r²SCAN+rVV10 gives Ba₅Bi₆ in Fdd2 a density of 6.88 g/cm³, an energy above competing phases of 77 meV/atom and a cohesive energy of 3.36 eV/atom.

r²SCAN+U+rVV10 gives CaCuO₂ in P4/mmm a density of 4.88 g/cm³ and an energy above competing phases of 12 meV/atom.

r2SCAN meta-GGA gives beta-Si₃N₄ a density of 3.20 g/cm³, an energy above competing phases of -500 meV/atom and a cohesive energy of 6.02 eV/atom. In the lab, it shows a density of 3.2 g/cm³ (β, whisker). In the lab, Si3N4 (α, P31c) shows a cohesive energy of 3993.2 kJ/mol.

r2SCAN meta-GGA predicts that AgSbO₃ in Fd3̄m has a density of 6.76 g/cm³, an energy above competing phases of -53 meV/atom and a cohesive energy of 3.91 eV/atom.